Compound & Symmetry & Theory & Electron effective mass m* [m0] \\
\hline
Zn2PdO4 & P4122 & r2SCAN & 1.30 \\
AgBiBr$_{6}$Li$_{2}$ & C2 & r²SCAN+rVV10 & 1.10 \\
CrF$_{12}$Li$_{6}$ & R$\bar{3}$ & r2SCAN & 42.00 \\
H$_{3}$RbS$_{2}$ & P$\bar{1}$ & r²SCAN+rVV10 & 0.38 \\
CeLi$_{3}$Se$_{6}$U$_{2}$ & C2/m & r2SCAN & 0.39 \\
Na5OsO4N & Cmcm & r2SCAN & 2.40 \\
BiKO$_{7}$Zn$_{4}$ & P6$_{3}$mc & r2SCAN & 0.12 \\
Sr2Ca(BO3)2 & R-3m & r2SCAN & 0.55 \\
Rb4Dy3ScSe8 & R-3m & r²SCAN+rVV10 & 0.73 \\
half-Heusler AlLiSn & - & r2SCAN & 0.40 \\
AgCu$_{2}$NbSe$_{4}$ & P$\bar{4}$2m & r²SCAN+rVV10 & 1.10 \\
Br$_{3}$Fr$_{4}$I & Cmmm & r²SCAN+rVV10 & 0.34 \\
C$_{7}$H$_{7}$Cl$_{2}$NO$_{2}$S & P$\bar{1}$ & r²SCAN+rVV10 & 2.00 \\
Cs$_{4}$La$_{3}$PuS$_{8}$ & R$\bar{3}$m & r²SCAN+rVV10 & 12.00 \\
Br₂ClPr & P2₁/m & r²SCAN+rVV10 & 1.30 \\
CaO$_{2}$Sr & P4/mmm & r2SCAN & 0.56 \\